An O atom (neighbours Ga at 1.81 Å (which has 3 O), Zn at 1.96 Å (4 O), In at 2.07 Å (5 O); 2.7 Å from the defect) at an O vacancy (charge +1; the missing O was bonded to 2 In, 1 Ga and 1 Zn; nearest metals Zn at 1.7 Å, Ga at 1.9 Å, In at 2.3 Å, In at 2.7 Å and Zn at 3.8 Å) in low-density a-InGaZnO4 (ρ = 5.53 g/cm³) was studied in r²SCAN (remark: a learned potential made the glass; this form is never the stable one in HSE06), where its local s spin magnetization inside the PAW sphere equals 0.003 electrons and its p-projected spin density integrated over the atomic PAW sphere equals 0.067 electrons.
Within PBEsol, the Σ55 (756)[11-2] symmetric tilt grain boundary in fcc Rh (remark: the same calculation in r2SCAN missed its lab check) is found to have a grain boundary energy per unit area of 1.341 J/m².
A surface O atom (bonded to H, and to Ge of the adsorbate; accepting an H bond from O, donating an H bond to O; 0.6 Å above the adsorbate-free surface's top heavy atom) beside reacted GeH2 (turned into GeH3O (with OH from the slab, on Si)) on low-cristobalite SiO2 (101) facet terminated by single silanols at 4.9/nm² (at a coverage of 0.61/nm²) was studied in r2SCAN+rVV10 (remark: other products may be lower), where its length of the O–H bond equals 0.97 Å, its O–Ge bond length to the adsorbate equals 1.82 Å, its H···O distance of the donated hydrogen bond equals 1.91 Å and its acceptor···H separation in the H bond accepted from O–H equals 1.72 Å.
Within RPBE, a •Si≡SiO2 dangling-bond center close to the interface between SiO2 and (110)-oriented Si0.75Ge0.25 biaxially strained to Si (1.4 Å into the amorphous SiO2 from interface 1, total charge 0, reaction: Si• + H2O → Si-OH + H) (remark: one path at one site in one model; the released atom ends up bonded, not free; an end point may not be fully relaxed; the path dips below its start; not checked against measurements) is found to have a reaction energy (negative = exothermic) of -0.53 eV.
D022 Al3Ti(112) roughened by 0.5 monolayer of its own atoms on random lattice sites (ensemble average over 2 supercells, each 110 Å² in surface area) was studied in r²SCAN (remark: not checked against measurements), where its share of surface-reflected electrons that conserve k∥ equals 0.34 and its interband reflection probability of electrons equals 0.37.
Within LDA, the MoSSe/MoSe2 heterobilayer with AbA CbC stacking (top layer Se-Mo-S from the bottom up) (anion positions in capital letters, lowest plane first, strained to remove the lattice mismatch) (remark: not checked against measurements) is found to have a VBM relative to the vacuum level above of -6.095 eV and a CBM energy referenced to the top-surface vacuum level of -4.828 eV.
Within HSE06-D3(BJ)//r2SCAN+rVV10, the etch step (*Si)(*SiH)2SiH + HBr(g) → (*Si)(*SiH)2SiBr + H2(g) (HBr replacing H) on Si(110) surface with each topmost Si atom bonded to one H atom (supercell cross-section 1.25 nm²) (remark: r2SCAN+rVV10 missed its lab check on barriers; includes a rearrangement after desorption) is found to have an overall energy barrier (largest increase from any state to a subsequent one, including desorption) of 1.25 eV.
Within PBEsol, wurtzite-type GaN with magnesium substituted on 16.7% and silicon on 16.7% of the cation sites ((0001) film, εxx = εyy = 0%, single SQS cell (Ga32Mg8Si8N48)) (remark: not checked against measurements) is found to have an ε11^S (static, ⊥ c) of 10.07 and a static dielectric constant along c at fixed strain of 11.14.
a Pbcn ZrO2 (100) slab in vacuum (6 cation layers) (reference cell for hkl: 5.0 × 5.6 × 5.2 Å, adsorbate loading per face: 2 H2O per 29 Å²) was studied in one-shot HSE06 on r2SCAN+rVV10 orbitals and geometries (remark: not checked against measurements; the Pbcn crystal isn't quite a minimum; sensitive to the arrangement of H; the k-mesh can miss a band edge), where its ionisation energy I (mean of top and bottom faces) equals 6.90 eV, its electron affinity E_vac − EC (avg. of both sides) equals 0.76 eV and its theoretical bandgap (counting any surface states) equals 6.15 eV.
An inhibitor layer of pentanenitrile (bound by BuCN + H* → C5H10N*) on amorphous HfO2 with 6.7 OH/nm² (simulation cell cross-section 1.19 nm²) was studied in ωB97M-V//r2SCAN+rVV10 (remark: r2SCAN+rVV10 missed its lab check on layers' densities and losses; one patch of a glass that a learned potential made; this layer may not form), where its ΔE per molecule added, θ = 0 → 0.8 nm⁻² equals -1.27 eV, its ΔE per molecule added, θ = 0.8 → 1.7 nm⁻² equals -1.44 eV, its ΔE per molecule added, θ = 1.7 → 2.5 nm⁻² equals -1.20 eV, its ΔE per molecule added, θ = 2.5 → 3.3 nm⁻² equals -1.22 eV and its ΔE per molecule added, θ = 3.3 → 4.2 nm⁻² equals -0.74 eV.
an O-O dimer formed by self-trapped holes (peroxide, defect charge +2) in an amorphous oxide with cation ratio In:Ga:Zn = 4:1:1 (on atoms no more than a few Å from an O site at the VB top that originally had 2.05 Å, 2.11 Å and 2.15 Å bonds to In) was studied in HSE06 (remark: a learned potential made the glass; not checked against measurements, and a related check on crystals missed; a single hole may be bound too weakly; one site in one model), where its defect correlation energy U_eff equals -0.20 eV.
Within r2SCAN+rVV10 on r2SCAN geometries, an extra Mo atom in hydrogenated amorphous silicon carbide (SiC:H) with 42% H (charge state q = 0, arithmetic mean over cells) (remark: not checked against measurements; the glass is a bond-switching model; a saddle is unconfirmed; a lower path may be missing) is found to have a migration barrier over 10 Å from the lowest-energy site of 3.85 eV.
the elementary step CH3C(O)2CHC(CH2)O* + * → CH3C(O)2CHC(CH)O* + H* on Ru(10-15) was studied in harmonic transition-state theory on optB88-vdW//rev-vdW-DF2 (remark: the same calculation in rev-vdW-DF2 missed its lab check on barriers), where its log10 kf(200 °C) in s⁻¹ equals 1.9, its log10 kf(300 °C) in s⁻¹ equals 3.9, its log10 kf(400 °C) in s⁻¹ equals 5.3 and its 300 °C reverse rate constant per site at unit coverages, log10(k/s⁻¹) equals 6.5.
Within r²SCAN, Pt_i in Al3Pt2 [P-3m1] (non-split, open-site interstitial, lowest E_f of those found) is found to have an Ω_rel (supercell size: 135 sites) of 5.5 Å³ and a Q_Bader(Pt_i) of -1.67 e.
Within RPBE on rescaled rev-vdW-DF2 geometries, I in place of one Al atom 2.2 Å below the Al/Rh-terminated RhAl(110) surface (remark: the same calculation in rev-vdW-DF2 missed its lab check on pure metals) is found to have an I_Al defect formation energy with chemical potentials fixed by gas-phase HI minus ½ H2 for I and the elemental solid for Al of 5.70 eV and an energy of the impurity at this site relative to the same kind of site 4.3 Å deep (negative means more stable here) of -0.84 eV.
the gas-phase reaction Si(OMe)3(O2CH) → Si(OMe)3 + O2CH was studied in a collision-limit estimate on ωB97M-V//PBE0-D3(BJ) (remark: not checked against measurements), where its log10 of an upper bound on the high-pressure rate constant in s⁻¹ at 200 °C equals -40.8, its log10 of an upper bound on the high-pressure rate constant in s⁻¹ at 300 °C equals -30.3 and its log10 of an upper bound on the high-pressure rate constant in s⁻¹ at 400 °C equals -23.0.
Mo_i in alpha-As2Se3 was studied in r2SCAN+rVV10 with HSE06 band edges (remark: a lower state may be missing; less sure for a partly filled d or f shell), where its (0/+) charge transition level above the VBM equals 0.88 eV, its (0/+) charge transition level below the CBM equals 1.12 eV, its (-/0) charge transition level above the VBM equals 1.26 eV, its (-/0) charge transition level below the CBM equals 0.74 eV, its (2-/-) charge transition level above the VBM equals 1.60 eV and its (2-/-) charge transition level below the CBM equals 0.40 eV.
The reaction Si-N + HF → Si-F + H-N of one molecule with one Si-N bond in a-SiCN:H with 21 at.% H (modeled as Si46N32C26H28) (attack at Si bearing 1 H and 3 N, on one 1.79 Å bond picked for its low-lying product, the leaving N shared by 3 Si at 89° and 120° to the bond) was studied in r2SCAN+rVV10 (remark: not checked against measurements; the glass is a bond-switching model; this glass's gap and easiest reactions may be those of defects), where its energy of the molecular precursor state relative to the gas-phase molecule plus the empty glass equals -0.65 eV.
Al (fcc) Σ=3 asymmetric tilt boundary, GB planes (11 11 -1)/(115), rotation axis [1-10] was studied in PBEsol (remark: not checked against measurements), where its interfacial work of separation equals 1.99 J/m².
SiCl2CH3* → CH3* + SiCl2* on Ir(111) was studied in optB88-vdW//rev-vdW-DF2 (remark: not checked against measurements), where its reaction energy relative to isolated adsorbed species, without coadsorbate interactions equals -0.10 eV.
Ni_Al in AlIr [Pm-3m] was studied in RPBE + defect scattering theory (remark: not checked against measurements; may not be converged with the cell's size; spin-orbit coupling would change it; it's magnetic in only some functionals), where its residual resistivity per atomic percent in the dilute limit equals 22.8 μΩ cm per at.%.
a single Cu adatom at an A step (with a square microfacet) of Cu(111) was studied in transition-state theory on PBEsol with r2SCAN+rVV10's prefactor (remark: the same calculation in r2SCAN+rVV10 missed its lab check on barriers; only a scale, as the barrier is under 3 kT), where its intralayer hop rate per path on the terrace, 25 °C equals 1.6e+11 s⁻¹, its intralayer hop rate per path on the terrace, 100 °C equals 2.7e+11 s⁻¹, its intralayer hop rate per path on the terrace, 250 °C equals 4.7e+11 s⁻¹ and its intralayer hop rate per path on the terrace, 400 °C equals 6.5e+11 s⁻¹.
Within r2SCAN molecular dynamics, a lattice Si atom given an initial recoil energy in N4Si3 (β-Si3N4 structure, PKA coordinated by 4 N, 182-atom supercell, 0 K, recoil away from a bonded neighbor ~3° off that bond axis, 68° from the direction to a bonded atom, 87° from the c axis, impact parameter 1.4 Å with the N atom 4.8 Å ahead, single trajectory at a PKA energy of 39.1 eV) is found to have a PKA displacement at t = 37.49 fs of 4.47 Å, a PKA displacement at t = 56.47 fs of 5.02 Å, a PKA displacement at t = 82.12 fs of 5.26 Å, a PKA displacement at t = 124.63 fs of 5.29 Å and a PKA displacement at t = 185 fs of 5.75 Å.
gaseous IrCl(OH) (name: chloro(hydroxo)iridium) was studied in ωB97M-V//ωB97X-D3(BJ) (remark: not checked against measurements; not a one-electron transition, so may not be a spectrum's first strong band), where its ionization energy without geometry relaxation equals 9.74 eV.